Calculated properties

amorphous InGaZnO₄ (a-InGaZnO₄), O atom (bonded to 3 In; 3.19 Å from the defect) at an O vacancy holding one H (charge -1; as H on metal; the missing O was bonded to 2 In and 1 Ga; nearest metals In at 1.9 Å, In at 2.5 Å, Ga at 3.1 Å, Ga at 3.7 Å and Ga at 3.8 Å) | r²SCAN (remark: not checked against measurements; a learned potential made the glass; it may ionize in a larger cell; metals trap two of the electrons, and in HSE06 such forms are almost never as stable as charge +1; without the cell's charged background, about 0.2 eV higher per unit of positive charge; with the core hole its sign may differ) | initial-state O 1s binding-energy shift (relative to its element's mean in the defect-free film) -0.49 eV | initial-state O 1s binding-energy shift (relative to the same atom without the defect) 0.03 eV